monoclinic ZrO$_{2}$ (space group P2$_{1}$/c), $\mathrm{Ca_{Zr}}$–$\mathrm{Ta_{Zr}}$ center, charge -2, spin 1/2, about C1 symmetry, nucleus: Zr with 7 O at 1.98 to 2.34 Å, 3.9 Å from the atom with the most spin; PBEsol on HSE06 geometries; Voronoi spin population of the atom 0.052 electrons
shorted metal-ferroelectric-metal structure of Pca2_1 Hf$_{0.5}$Zr$_{0.5}$O$_{2}$(001) with Ru(0001) as top and bottom electrodes, 8 cation planes thick, ordered alloy, hcp Ru strained to fit the film, abrupt single-domain model, polarization counted from cubic fluorite, polarized from bottom to top, with one O moved from the film's outermost layer into the electrode at the bottom interface, one per 79 Å², neutral cell, planes counted from the interface that the polarization points away from; r²SCAN+rVV10 (remark: not checked against measurements; the electrode is strained by up to 5.9%); mean cation Bader charge q$_{Bader}$ in cation plane 7 2.67 e; mean cation Bader charge q$_{Bader}$ in cation plane 8 2.42 e
hexagonal La$_{2}$O$_{3}$, point defect $\mathrm{Ni_{La}}$, charge 0, spin 3/2, about C3v symmetry, nucleus: La with 7 O at 2.36 to 2.77 Å, 3.93 Å from the atom with the most spin, mean of 6 alike; DD-PBE0 on HSE06 geometries; Voronoi spin population of the atom 0.005 electrons
amorphous-phase Ga$_{2}$O$_{3}$, O atom (bonded to 3 Ga at 1.86 to 1.94 Å), defect-free, melt-quenched sample 7; r2SCAN (remark: such values missed their lab check; a learned potential made the glass); oxygen-17 quadrupolar coupling C_Q 5.12 MHz; EFG asymmetry parameter η 0.48
amorphous SiO$_{2}$ with an areal fluorine density of 4.1 atoms/nm², etch step (*O)3SiF + CF2(g) → (*O)2SiF-CF2-*O (CF2 inserting into the Si-O back bond), r(Si–F) 1.56 Å, r(Si–O) 1.61, 1.62 and 1.64 Å in the initial state, scission of the 1.62 Å bond, 1.45 nm² cell; HSE06-D3(BJ)//r²SCAN+rVV10 (remark: not checked against measurements; one patch of a glass that a learned potential made; one site of one small amorphous model; the surface is metastable, as it has a lower form); ΔE$_{ads}$ prior to reaction (< 0 when bound) -0.26 eV; product energy minus the sum of the isolated reactant energies -1.41 eV
V_Si near the interface of SiO$_{2}$ on the polar faces of 4H-SiC, model 4, in 4H-SiC, 6.4 Å from C-face SiO$_{2}$/4H-SiC(000$\bar{1}$) interface 2, site coordinated by 4 C; HSE06 (remark: one site in one model; a metastable level; the defect moves or rebonds away from this site; this method missed its lab check); thermodynamic charge-state transition energy (+1/-1) measured from the valence band top of 4H-SiC 2.07 eV
single Sr atom on freestanding 1T-TiS$_{2}$ monolayer with one S vacancy in the top S layer, adatom arriving from the upper side, at its relaxed position; r²SCAN+rVV10; q$_{Bader}$(Sr) 1.61 e; shortest Sr–S distance d$_{min}$ 3.25 angstrom; shortest Sr–Ti distance d$_{min}$ 3.43 angstrom
adsorbate-free Mo (110) facet, surface Mo atom (bonded to 10 Mo, and to Co of the adsorbate; 0.1 Å above the adsorbate-free surface's top heavy atom) beside intact adsorbed CoCp2, at a coverage of 0.89/nm²; r²SCAN+rVV10 (remark: partly dissociated, with a bond stretched by over 18%); shortest Mo–Mo bond length 2.65 angstrom; d$_{max}$(Mo–Mo) 3.39 angstrom; d(Mo–Co_ads) 2.34 angstrom
one adsorbed Co atom on a (111)-oriented Pt substrate compressed by 1.5% along both in-plane directions; transition-state theory on RPBE with r²SCAN+rVV10's prefactor (remark: not checked against measurements; only a scale, as the barrier is under 3 kT); per-path rate constant for hopping in the lowest-barrier direction at 400 °C 1.1e+11 s⁻¹
β-Si$_{3}$N$_{4}$, $\mathrm{Al_{Si}}$–$\mathrm{Hf_{Si}}$ center, charge 0, spin 1/2, about Cs symmetry, nucleus: Si with 4 N at 1.73 to 1.75 Å, 3.26 Å from the atom with the most spin, mean of 2 alike; r²SCAN on HSE06 geometries; Voronoi spin population of the atom 0.000 electrons
polar orthorhombic (Pca21) ZrO2 with Sn on 6.25% of the cation sites, (111) film at -2% biaxial strain, one quasi-random Zr30Sn2O64 cell, single domain, axis 1 the long one and 3 along the polarization as counted from fluorite; r²SCAN+rVV10; e33 (clamped-ion) 0.64 C/m²; e33^int -2.96 C/m²; frozen-ion elastic constant C33 440 GPa
Pt atom inserted into amorphous Si$_{2}$N$_{2}$O, lowest-energy site per supercell, averaged over supercells; HSE06 on r²SCAN geometries (remark: not checked against measurements; a learned potential made the glass; the guest binds to a flaw of the glass in some cells); double donor level (2+/+) above E$_{v}$ 0.67 eV; donor level (+/0) above E$_{v}$ 0.80 eV; acceptor level (0/−) above E$_{v}$ 3.44 eV
bare W(110), S atom (bonded to 4 W of the surface) of reacted SOCl2 (split into S (on W), O (on W) and 2 × Cl (on W)), coverage 0.88 per nm²; r²SCAN ΔSCF on r²SCAN+rVV10 geometries (remark: not checked against measurements; other products may be lower); vacuum-referenced S 2p3/2 BE shift (WF of the adsorbate-free surface added) from S coordinated to O and 2 Cl in SOCl$_{2}$ vapor -7.55 eV; initial-state part of the S 2p3/2 shift (relative to S bonded to O and 2 Cl in gaseous SOCl2, after adding the adsorbate-free surface's work function) -3.86 eV; final-state (screening) part of the S 2p3/2 shift (relative to S bonded to O and 2 Cl in gaseous SOCl2, after adding the adsorbate-free surface's work function) -3.69 eV
substitutionally Ta-doped MgZnO$_{2}$ (Pmc21, 6.25% of Zn sites, 1.3×10²¹ cm⁻³), ordered alloy, neutral dopants (periodic supercell), pristine r2SCAN lattice, site symmetry C$_{s}$, spin-orbit coupling excluded; LAK on r²SCAN geometries (remark: not checked against measurements; another form is close in energy, and other methods may prefer it; its carriers are neither clearly free nor bound; the conduction band edge is ill-defined); doping-induced shift of the lowest level of the split conduction band edge -0.677 eV; CB-edge spectral weight in the lowest split level 53 %; energy shift on doping of the second-lowest component of the split conduction band minimum 0.725 eV; spectral weight (split conduction band edge, 2nd-lowest level) 41 %
amorphous oxide of In and Zn in the atomic ratio 1:5, O atom (bonded to 2 In and 2 Zn; 3.54 Å from the defect) at an O vacancy (charge +2; the missing O was bonded to 4 Zn; nearest metals Zn at 2.1 Å, Zn at 2.4 Å, Zn at 2.5 Å, Zn at 3.1 Å and Zn at 3.2 Å); LAK on r²SCAN geometries (remark: such values missed their lab check; a learned potential made the glass; includes a lasting rearrangement of the glass; the sign means little, as η is near 1); oxygen-17 quadrupolar coupling C_Q -1.91 MHz
gaseous AlCl2(NH3), name: amminedichloroaluminium; binary-encounter-Bethe (BEB) theory on G0W0 levels//ωB97X-D3(BJ) (remark: not checked against measurements); total electron impact ionisation cross-section at 8 eV 0.0770 Å²; total electron impact ionisation cross-section at 10 eV 0.474 Å²; total electron impact ionisation cross-section at 12 eV 1.08 Å²; total electron impact ionisation cross-section at 15 eV 3.18 Å²; total electron impact ionisation cross-section at 20 eV 6.34 Å²; total electron impact ionisation cross-section at 30 eV 10.5 Å²
gas-phase ligand transfer Hf(N(CH$_{3}$)$_{2}$)4 + Si$_{2}$H$_{6}$ -> HfH(N(CH$_{3}$)$_{2}$)3 + CH$_{3}$N(CH$_{3}$)SiH$_{2}$SiH$_{3}$; ωB97M-V//ωB97X-D3(BJ) (remark: not checked against measurements); ΔH$_{rxn}$ at 298 K 50.7 kJ/mol; ΔG of reaction at 100 °C and 1 bar 44.3 kJ/mol; ΔG of reaction at 200 °C and 1 bar 41.8 kJ/mol; ΔG of reaction at 300 °C and 1 bar 39.3 kJ/mol; ΔG of reaction at 400 °C and 1 bar 36.6 kJ/mol
zinc-blende InP (space group F$\bar{4}$3m), $\mathrm{P_{In}}$–$\mathrm{P_{In}}$ center, q = +2; r2SCAN (remark: such values missed their lab check, which had only other elements; one k-point can split like atoms by about 0.3 eV); In 3d E$_{B}$(defective) − E$_{B}$(pristine) in the initial-state picture for an atom 3.4 Å from the defect centre 0.92 eV; P 2p E$_{B}$(defective) − E$_{B}$(pristine) in the initial-state picture for an atom 4.3 Å from the defect centre 1.09 eV; P 2p E$_{B}$(defective) − E$_{B}$(pristine) in the initial-state picture for an atom 4.4 Å from the defect centre 0.95 eV; In 3d E$_{B}$(defective) − E$_{B}$(pristine) in the initial-state picture for an atom 4.6 Å from the defect centre 0.54 eV; initial-state chemical shift of the In 3d binding energy with respect to the defect-free host, averaged over 2 atoms located 5.4 Å from the center of the defect 0.49 eV; initial-state chemical shift of the In 3d binding energy with respect to the defect-free host, averaged over 2 atoms located 5.5 Å from the center of the defect 0.52 eV
HfSiO4 (space group I41/amd), N on O's site next to Si on Hf's site, charge 0, Cs symmetry, atom: the defect's Si, with 5 O, 1 N and 1 Si as neighbours; r2SCAN (remark: may depend on the cell's size and k-points); single-atom spring constant k$_{max}$ along the stiffest direction with all other atoms clamped 21.7 eV/Å²; on-site force constant along the intermediate principal axis (all other atoms fixed) 21.0 eV/Å²; on-site force constant along the softest direction (all other atoms fixed) 11.6 eV/Å²
rutile SnO2 (space group P42/mnm), Cr on Sn's site, net spin 1 μB at charge +1 and 2 μB at charge 0; HSE06 (remark: the spin is unsure); ΔQ (+1/0) 1.63 amu^½ Å; maximum atomic displacement between charge states +1 and 0 0.08 angstrom
bare (110) surface of GaP, etch step *PH2 + *PH → *P + PH3(g) (PH3 forming from PH2 and a neighbouring PH; once the site has reacted with 3 HCl), in-plane cell area of 1.25 nm²; HSE06-D3(BJ)//r²SCAN+rVV10 (remark: not checked against measurements; the initial surface may have a lower form; the product's form varies between like surfaces); activation energy of the reverse reaction starting from the adsorbed products 0.64 eV
bare (111)-oriented Al, band of the antisymmetric Mo-F stretch of F bonded to Al and Mo (mixed with the motion of the slab's own bonds; 2 modes per cell) at the reacting site after the step MoF6 → MoF5* + F*, simulation cell of 1.1 nm²; r²SCAN+rVV10 (remark: the product may have lower forms); bond length averaged over the stretching bonds 2.151 angstrom; longitudinal interatomic force constant (Cartesian IFC) of the bond 4.9 eV/Å²
I adsorbed on clean TiN(100), coverage 5.6 nm⁻², cell area 0.71 nm²; r²SCAN+rVV10; mean net atomic charge (Bader) before modification, surface Ti that gains 1 added I neighbors 1.84 e; mean QTAIM (Bader) atomic charge of surface Ti in the modified surface, 1 added I attached 1.92 e; mean Ti–N back-bond length before modification, for back bonds that stay intact, surface Ti bonded to 1 of the added I 2.092 angstrom; average backbond length to N after the modification for surface Ti bound to 1 of the added I (intact backbonds only) 2.139 angstrom
amorphous oxide with a metal composition of In:Ga:Zn = 2:1:1, O atom (bonded to 2 In and 1 Ga; 2.55 Å from the defect) at an O vacancy with one H 2.1 Å away (charge -1; as H on metal; the missing O was bonded to 2 In and 1 Ga; the metals nearest to the vacant site are Ga at 1.5 Å, In at 1.7 Å, In at 2.3 Å, Ga at 3.8 Å and In at 3.9 Å); LAK on r²SCAN geometries (remark: such values missed their lab check; a learned potential made the glass; metals trap two of the electrons, and in HSE06 such forms are almost never as stable as charge +1); oxygen-17 quadrupolar coupling C_Q 5.23 MHz
single layer of MoS$_{2}$, one impact of a neutral 25 eV Xe atom, incidence 0° from the normal, target 0.1 Å from the outermost Mo, straight path 1.77 Å and 1.80 Å from two S atoms at the top, T$_{slab}$ = 0 K, depth counted down from the host's highest atom, negative above; r²SCAN molecular dynamics (remark: one trajectory, not a mean); nearest-neighbor distance of the projectile at t = 1.3 fs 4.12 angstrom; nearest-neighbor distance of the projectile at t = 11.6 fs 3.57 angstrom; nearest-neighbor distance of the projectile at t = 22.4 fs 3.03 angstrom; nearest-neighbor distance of the projectile at t = 33.5 fs 2.58 angstrom; nearest-neighbor distance of the projectile at t = 46.4 fs 2.35 angstrom; nearest-neighbor distance of the projectile at t = 69.2 fs 2.24 angstrom
amorphous oxide of In and Ga in the atomic ratio 1:2, H atom (of a hydroxyl; nearest O at 0.998 and 1.75 Å; its O has Ga at 1.97 Å (which has 4 O), Ga at 1.98 Å (5 O), In at 2.42 Å (6 O)) at interstitial H (charge -1; as a hydroxyl; nearest metals Ga at 2.3 Å, Ga at 2.5 Å, Ga at 2.5 Å, Ga at 2.6 Å and In at 3.0 Å); HSE06 on r²SCAN geometries (remark: such values missed their lab check, which had only other elements; a learned potential made the glass; metals trap two of the electrons, and in HSE06 such forms are almost never as stable as charge +1; includes a lasting rearrangement of the glass); ²H quadrupole coupling constant C_Q 0.199 MHz; EFG asymmetry parameter η 0.08
reaction CCHCHCHC* → CHCHCHC* + C* on Ru/Si-terminated CsCl-type RuSi(110) precovered with 14.4 Si per nm², A = 0.97 nm²; rev-vdW-DF2 (remark: not checked against measurements; the surface itself rearranges); reaction energy E$_{rxn}$, non-interacting separate adsorbates 0.77 eV
wurtzite AlN (space group P63mc), Zn on Al's site next to Zr on Al's site, charge -1, spin 1/2, about Cs symmetry, nucleus: N with 3 Al at 1.84 to 1.87 Å and 1 Zr at 2.13 Å, 2.13 Å from the atom with the most spin, mean of 2 alike; r²SCAN on HSE06 geometries (remark: in a test radical the isotropic part was over 25% off the all-electron value); isotropic hyperfine parameter A$_{iso}$ of ¹⁴N 0.64 MHz; nitrogen-14 anisotropic hyperfine parameter (A∥ − a)/2 1.64 MHz
amorphous Ga-Zn oxide (Ga:Zn = 1:5), Zn atom (bonded to 4 O at 1.92 to 2.02 Å), defect-free, quenched sample 3; r2SCAN (remark: such values missed their lab check; a learned potential made the glass); electric quadrupole interaction constant C_Q(⁶⁷Zn) 19.5 MHz; EFG asymmetry parameter η 0.43
Ru(0001) + 1/4 ML O (hcp hollows, 2×2), band of the umbrella of CH3 bonded to In (2 modes per cell) at the reacting site after the step InMe3 → InMe2* + Me*, simulation cell of 1.0 nm²; r²SCAN+rVV10 (remark: such values missed their lab check in r2SCAN+rVV10; the product may have lower forms); ν̃_harm of the band's lowest-wavenumber component 1181 cm⁻¹; harmonic wavenumber of the highest mode in the band 1187 cm⁻¹
F-43m AlSb host with silicon incorporated at 3.12% of the aluminum lattice positions (5.4×10²⁰ cm⁻³), periodic dopant array, charge state q = 0, cell fixed to the undoped r2SCAN+rVV10 lattice, no SOC; LAK on r²SCAN geometries (remark: not checked against measurements; its carriers are neither clearly free nor bound); computed mean energy of the in-gap dopant band (majority spin, VBM = 0) 1.55 eV; computed lower edge of the majority-spin in-gap impurity band relative to the VBM 1.19 eV; computed top of the majority-spin in-gap impurity band relative to the VBM 1.68 eV; occupancy of the majority-spin in-gap impurity band 68 %; Si character of the majority-spin in-gap impurity band 18 %; contribution of the atoms neighboring Si to the majority-spin in-gap impurity band 43 %
vacancy of O at the head-to-tail 90° domain wall on (011) in polar orthorhombic (Pca21) HfO2, a twin that exchanges b and c, by the operation (a,c,b), charge 0, defect at (0.25, 0.75, 0.25) of the non-polar parent's cell, O site 3-fold in one domain and 4-fold in the other, one defect per 74 Å² of wall; r²SCAN+rVV10 (remark: not checked against measurements; the wall slides freely from some places); trapping energy of the defect at the domain wall, positive if attractive 0.250 eV